First-principles data

cubic rubidium sulfide (110) on top of cubic copper tantalum sulfide (110)
functional: r2SCAN+rVV10 with HSE06 band edges
valence band lineup (Rb$_2$S measured from Cu$_3$TaS$_4$): 0.160 eV
conduction band lineup (Rb$_2$S measured from Cu$_3$TaS$_4$): 0.273 eV